First-principles data

With RPBE//rev-vdW-DF2, we obtain for tmm ligand loss from Ru(tmm)(CO)* to give Ru(CO)* and tmm* on Ru(0001) (tmm: trimethylenemethane) (remark: close to its periodic image, so may depend on the cell's size) a forward barrier E_a,fwd, referenced to the adsorbed reactant of 0.83 eV. With optB88-vdW//rev-vdW-DF2, we obtain for the reaction Al(CH3)Cl* → AlCl* + CH3* on Mo(321) (remark: the same calculation in rev-vdW-DF2 missed its lab check) a forward barrier E_a,fwd, referenced to the adsorbed reactant of 0.22 eV. With rev-vdW-DF2, we obtain for the surface reaction CH2CH_ads → CH2C_ads + H_ads on tetragonal MoSi2(110) terminated by both Mo and Si atoms (remark: this method missed its lab check) a forward barrier E_a,fwd, referenced to the adsorbed reactant of 0.53 eV. With RPBE//rev-vdW-DF2, we obtain for the dissociation step O2(a) → 2 O(a) over Ir(111) with an adlayer of 2.9 PF3 per nm² (simulation cell of 1.03 nm² in the surface plane) a forward barrier E_a,fwd, referenced to the adsorbed reactant of 0.15 eV, a reverse barrier referenced to the products adsorbed separately of 2.18 eV and a transition-state destabilization relative to the clean surface, both energies referenced to the gas (positive = less stable) of 0.15 eV. With rev-vdW-DF2, we obtain for bond scission in adsorbed H2O2 to give 2 OH* on Rh(111) (remark: this method missed its lab check; the saddle is mainly another motion than the bond's breaking) a forward barrier E_a,fwd, referenced to the adsorbed reactant of 0.04 eV and a transition-state energy relative to the gas-phase reactant of -0.60 eV.